Within HSE06 hybrid DFT, SnMg$_5$Se$_4$Te$_2$ (P3m1) is found to have a calculated smallest direct gap of 2.026 eV and a harmonic mean of the directional hole effective masses of 1.740 m0.

ScGaNb$_2$O$_8$ (P-1) (+4.5% biaxial strain in the (010) plane) was studied in DFT (PBEsol), where its calculated smallest direct gap equals 2.766 eV.

Within HSE06 hybrid DFT, Zn$_2$PN$_3$ (Cmc2$_1$) is found to have a calculated smallest direct gap of 5.000 eV.

chlorine (Pbca) was studied in HSE06+D3, where its calculated smallest direct gap equals 4.129 eV and its harmonic mean of the directional hole effective masses equals 3.955 m0.

K2NaSnOF5 (I4mm) was studied in HSE06 hybrid DFT, where its calculated smallest direct gap equals 4.653 eV.

Within DD-r2SCANH, ScAlBr6 (Fm-3m) is found to have a calculated smallest direct gap of 3.406 eV.

Au$_3$NbSe$_3$Te (R3m) was studied in DFT-LDA, where its calculated smallest direct gap equals 0.913 eV.

Within DD-RSH-CAM, MoH$_3$F$_3$ (R3m) (at 4 GPa) is found to have a calculated smallest direct gap of 6.202 eV.

Na$_2$SrSe$_2$ (P-3m1) was studied in HSE06 hybrid DFT, where its calculated smallest direct gap equals 3.335 eV and its harmonic mean of the directional hole effective masses equals 1.323 m0.

B$_7$NAs$_6$ (I-4m2) (on the lattice of B7NP6) was studied in r2SCAN meta-GGA, where its calculated smallest direct gap equals 0.155 eV.

When unstrained CdTe (F-43m) is measured, the band gap is 1.49 eV (300 K). Within HSE06 hybrid DFT, zinc-blende cadmium telluride (+4.5% shear strain between [001] and [110]) is found to have a calculated smallest direct gap of 1.380 eV, an E$_{strain}$ of 4.586 meV/atom and a shearing stress of 0.922 GPa.

Within mBJ, Ga$_2$Al$_4$P$_3$As$_3$ (Pm) (-0.5% biaxial strain in the (001) plane) is found to have a calculated smallest direct gap of 2.082 eV.

LaHI2 (R3m) was studied in HSE06+D3(BJ), where its calculated smallest direct gap equals 3.943 eV and its harmonic mean of the directional hole effective masses equals 2.344 m0.

GaAlN2 (C2/m) was studied in r2SCAN meta-GGA, where its calculated smallest direct gap equals 3.029 eV.

Within DFT (PBEsol), Na$_3$InCl$_6$ (R3) (at 4 GPa) is found to have a calculated smallest direct gap of 3.931 eV.

Within GW (G0W0 from r2SCAN), Zn$_3$S$_2$Se (P6$_3$mc) (at 4 GPa) is found to have a calculated smallest direct gap of 3.261 eV.